1. Ca₁₀Sb₄O₃ (space group I4/mmm, tetragonal), Mössbauer signal from 121Sb nuclei: r2SCAN mean isomer shift against InSb 1.91 mm/s
2. La₂NiPdSb₂ (space group P6̄m2, hexagonal), Mössbauer signal from 121Sb nuclei: r2SCAN mean isomer shift against InSb 2.07 mm/s
3. ScRh₂Sb₂ (space group Pmmn, orthorhombic), Mössbauer signal from 121Sb nuclei: r2SCAN mean isomer shift against InSb 0.80 mm/s
4. La₂Pt₄GeSb₃ (space group P4̄m2, tetragonal), Mössbauer signal from 121Sb nuclei: r2SCAN mean isomer shift against InSb 1.76 mm/s
5. SrLa₅Sb₆ (space group C2/m, monoclinic), Mössbauer signal from 121Sb nuclei: r2SCAN+rVV10 mean isomer shift against InSb 0.87 mm/s
6. SrRh₃Sb₂ (space group C2/m, monoclinic), Mössbauer signal from 121Sb nuclei: r2SCAN mean isomer shift against InSb 1.90 mm/s
7. Ca₂NiIr₃Sb₄ (space group P4̄m2, tetragonal), Mössbauer signal from 121Sb nuclei: r2SCAN mean isomer shift against InSb 2.19 mm/s
8. La₂MgIr₃Sb₄ (space group P4̄m2, tetragonal), Mössbauer signal from 121Sb nuclei: r2SCAN mean isomer shift against InSb 2.02 mm/s
9. CuGa₆Sb₇Te₈Cl₂₄ (space group P1̄, triclinic), Mössbauer signal from 121Sb nuclei: r2SCAN+rVV10 mean isomer shift against InSb -5.92 mm/s
10. LaCuSb2 (space group P4/nmm), 121Sb Mössbauer spectrum: r2SCAN+rVV10 mean isomer shift against InSb 0.18 mm/s
11. La4Cu3Sb8 (space group P-4m2), 121Sb Mössbauer spectrum: r2SCAN+rVV10 mean isomer shift against InSb 0.00 mm/s
12. Y2Pd4CuSb3 (space group P-4m2), 121Sb Mössbauer spectrum: r2SCAN mean isomer shift against InSb 2.18 mm/s
13. CaAgSb (space group P6̄2m, hexagonal), Mössbauer signal from 121Sb nuclei: r2SCAN mean isomer shift against InSb 1.35 mm/s
14. Na₄Ra₃Sb₄ (space group Immm, orthorhombic), Mössbauer signal from 121Sb nuclei: r2SCAN+rVV10 mean isomer shift against InSb 0.94 mm/s
15. Sb₂OSe₂ (space group C2/m, monoclinic), Mössbauer signal from 121Sb nuclei: r2SCAN+rVV10 mean isomer shift against InSb -5.20 mm/s
16. Ba₈Sb₄OF₂ (space group I4/mmm, tetragonal), Mössbauer signal from 121Sb nuclei: r2SCAN+rVV10 mean isomer shift against InSb 1.32 mm/s